Compound, Space group, System, Theory, Remark, Result
3C-SiC, -, "Pt substitutional on C (Pt_C), charge state 0, 1×10²⁰ defects per cm³", r²SCAN + T-matrix and Boltzmann transport, this method missed its lab check, relative reduction in κph (300 K) 71 %; thermal resistivity increment ΔW (300 K) 4.8 m K/kW
sapphire (Al2O3), -, "P substitutional on O (P_O), defect charge -1, conc. 1E20 cm-3, w/o free-carrier scattering, directional avg.", HSE06 (partly with r²SCAN force constants) + T-matrix and Boltzmann transport, the same calculation in r2SCAN missed its lab check on dopants that give free carriers; the defect's scattering is probably a little low, relative reduction in κph (300 K) 26 %; thermal resistivity increment ΔW (300 K) 9.3 m K/kW
cubic GaAs, -, "H interstitial (H_i), charge state -1, free-carrier scattering neglected, defect concentration 1 × 10²⁰ cm⁻³", r²SCAN + T-matrix and Boltzmann transport, this method missed its lab check on dopants that give free carriers; the defect's scattering is probably a little low, relative reduction in κph (300 K) 44 %; thermal resistivity increment ΔW (300 K) 19 m K/kW
bixbyite In2O3, Ia-3, "Pd substitutional on In (Pd_In), In position of site symmetry S6, defect charge +1, defect density 1E20/cm³, electron-phonon scattering not included", PBEsol (partly with r²SCAN force constants) + T-matrix and Boltzmann transport, the same calculation in r2SCAN missed its lab check on dopants that give free carriers; the defect's scattering is probably a little low, relative reduction in κph (300 K) 5.4 %; thermal resistivity increment ΔW (300 K) 4.4 m K/kW
wurtzite BeO, P63mc, "F on O's site, charge +1, no free-carrier scattering, 1e20 defects/cm³, averaged over directions", HSE06 (partly with r²SCAN force constants) + T-matrix and Boltzmann transport, the same calculation in r2SCAN missed its lab check on dopants that give free carriers; the defect's scattering is probably a little low, relative reduction in κph (300 K) 34 %; thermal resistivity increment ΔW (300 K) 1.3 m K/kW
monoclinic ZrO2, P21/c, "interstitial H, charge +1, no free-carrier scattering, 1e20 defects/cm³, averaged over directions", PBEsol (partly with r²SCAN force constants) + T-matrix and Boltzmann transport, the same calculation in r2SCAN missed its lab check on dopants that give free carriers; the defect's scattering is probably a little low; the host's anharmonic force constants fit less well than usual, relative reduction in κph (300 K) 3.7 %; thermal resistivity increment ΔW (300 K) 3.6 m K/kW
cubic BAs, F-43m, "vacancy on the B sublattice, charge state -3, free-carrier scattering neglected, defect concentration 1 × 10²⁰ cm⁻³", PBEsol (partly with r²SCAN force constants) + T-matrix and Boltzmann transport, "the same calculation in r2SCAN missed its lab check on dopants that give free carriers; from a small supercell, whose images affect the defect strongly; a lower structure may have been missed; this charge state may not be the stable one", relative reduction in κph (300 K) 91 %; thermal resistivity increment ΔW (300 K) 8.2 m K/kW
beta-Si3N4, P63/m, "P on N's site, 6h N site, neutral, P relaxed off the site, 1e20 defects/cm³, averaged over directions", HSE06 (partly with r²SCAN force constants) + T-matrix and Boltzmann transport, the same calculation in r2SCAN missed its lab check; may not be converged in the phonon mesh; this method makes the pure crystal's conductivity far too high; a defect's relative effect may be much too large, relative reduction in κph (300 K) 49 %